Calculated properties

| Crystal | Space group | Case | Functional | Remark | Result |
|---|---|---|---|---|---|
| m-HfO2 | - | F–F complex (F_i–F_i), charge -2, atom: O with 3 Hf at 2.06 to 2.12 Å, 1 F at 2.25 Å and 2 O at 2.46 to 2.67 Å, 2.3 Å from the defect | HSE06 ΔSCF on r2SCAN geometries | such values missed their lab check | O 1s core-level shift relative to the same site in the perfect crystal -0.71 eV; O 1s binding energy minus its site-averaged value in the defect-free lattice -0.97 eV |
| gas-phase dissociative ionization e⁻ + ZnH(tBu) → Zn(tBu)⁺ + H + 2 e⁻ | - | - | r2SCAN-D4//ωB97X-D3(BJ) | not checked against measurements | thermochemical threshold E_th(0 K) 9.71 eV |
| Σ31 (651)[-111] symmetric tilt grain boundary in CsCl-type RhAl | - | - | GGA-PBEsol | not checked against measurements | ideal work of separation 3.04 J/m^2 |
| porous carbon-doped oxide (SiCOH) with a methyl-to-silicon ratio of 2:3 (Si27C18O45H54 supercell) | - | reaction Si-CH3 + NH3 → Si-NH2 + CH4 of one molecule with one Si-CH3 bond, mean over 3 typical bonds | r2SCAN on r2SCAN+rVV10 geometries | the same calculation in r2SCAN+rVV10 missed its lab check on reaction energies; the glass is a bond-switching model | energy of reaction (referenced to the free gas and pristine glass, with the byproduct desorbed to the gas phase, negative when favorable) -0.70 eV |
| reaction Cu(hfac)2* → Cu(CF3C(O)CC(CF3)O)(hfac)* + H* on Cu(111) | - | hfac: hexafluoroacetylacetonate | harmonic transition-state theory on r2SCAN+rVV10//rev-vdW-DF2 | the same calculation in rev-vdW-DF2 missed its lab check on barriers; the barrier may be too low, as DFT didn't follow the whole path | 200 °C forward rate constant, log10(k/s⁻¹) 3.0; 300 °C forward rate constant, log10(k/s⁻¹) 4.7; 400 °C forward rate constant, log10(k/s⁻¹) 5.9; log10 of the site-normalized backward rate constant in s⁻¹ at unit coverages, 300 °C 4.8; log10 of the reactive sticking coefficient at 300 °C 0.0 |
| the gas-phase ion-pair formation e⁻ + MoO(Me-amd)2 → MoO(Me-amd)⁺ + Me-amd⁻ + e⁻ | - | Me-amd: N,N'-dimethylacetamidinato | B2GP-PLYP-D3(BJ)//ωB97X-D3(BJ) | not checked against measurements | thermochemical threshold E_th(0 K) 9.33 eV |
| dissociative electron capture by gaseous WOCl4(OH2) to give WCl4(OH2)⁻ and atomic oxygen | - | - | B2GP-PLYP-D3(BJ)//ωB97X-D3(BJ) | not checked against measurements | thermochemical threshold E_th(0 K) 4.25 eV |
| reaction SiCl2(PH3)(g) → SiCl2(g) + PH3(g) | - | - | B2GP-PLYP-D3(BJ)//ωB97X-D3(BJ) | not checked against measurements | BDE(0 K) 0.37 eV |
| Mo | Im-3m | free-standing 0.63 nm thick (100) film, 4 atomic layers, with 10.1 H atoms/nm² adsorbed in an ordered layer on the top face, 300 K, current along [011] | PBEsol on rescaled r2SCAN geometries | not checked against measurements | ballistic conductance per unit width at E − E_F = -0.2 eV 9.99 G₀/nm; ballistic conductance per unit width at E − E_F = -0.1 eV 8.85 G₀/nm; ballistic conductance per unit width at E − E_F = +0.1 eV 7.97 G₀/nm; ballistic conductance per unit width at E − E_F = +0.2 eV 7.17 G₀/nm |
| *Mo(NH3)I → *MoI + *NH3 on β-Mo2N(001) (Mo/N-terminated) | - | - | rev-vdW-DF2 | this method puts whole depositions too far uphill; the program warned about an electronic state | ΔE_r (each adsorbed species calculated separately) 0.04 eV |
| polar orthorhombic (Pca21) HfO2 with Ca on 3.12% of the cation sites and compensating vacancies on 1.56% of the O sites | - | (001) film at +1% biaxial strain, one quasi-random Hf31CaO63 cell | r²SCAN | not checked against measurements | direction-averaged clamped-strain static permittivity 22.7; film k value (static, out-of-plane, fixed strain) 23.5; mean optical dielectric constant 4.64; static dielectric constant for E ∥ a (long axis), clamped cell 19.9; strain-clamped static dielectric constant ε_bb 24.7; ε_33^S (static, polar axis c) 23.5 |
| non-crystalline Ni2Al3 | - | melt-quenched | GGA-PBEsol | a learned potential made the glass | D(E_F) 0.33 states/(eV atom); energy above the P-3m1 crystal 0.188 eV/atom |
| aqueous conversion of [AsO2(HO2)(OH)]⁻ (tetrahedral, singlet, ligand bound by 1 O, protonated at O) to [As(HO2)(OH)5]⁻ (octahedral, singlet, ligand bound by 1 O, protonated at O) | - | balanced by liquid water; ligand, in any protonation state: peroxide | PBE0-D3(BJ)/SMD//B3LYP-D4 with no outer waters | not checked against measurements | ΔG° at 25 °C 33.8 kJ/mol |
| RuO2(ads) → RuO(ads) + O(ads) on the Ru(0001) surface | - | - | r2SCAN+rVV10//rev-vdW-DF2 | this method puts whole depositions too far uphill | ΔE_r (each adsorbed species calculated separately) -0.41 eV |
| a-InZnO (In:Zn = 1:2) | - | Zn atom (bonded to 4 O; 3.97 Å from the defect) at an O vacancy holding two H (charge +2; as one H on metal and a hydroxyl; the missing O was bonded to 2 In and 2 Zn; nearest metals Zn at 1.9 Å, In at 2.0 Å, In at 2.3 Å, Zn at 3.0 Å and Zn at 3.5 Å) | HSE06 on r2SCAN geometries | such values missed their lab check; a learned potential made the glass | zinc-67 quadrupolar coupling C_Q 16.4 MHz |
| (111) surface of iridium carrying 1.0 Br per nm² on the terrace | - | etch step *IrBr2 + *Br → IrBr3(g) (the Ir is an adatom, and takes Br from the terrace), 1.02 nm² cell | r2SCAN+rVV10 | not checked against measurements; the open-shell product is less sure | energy change of reaction through to fully separated products 5.32 eV; negative of the adsorption energy of the gaseous product in its most stable adsorbed form found 5.17 eV |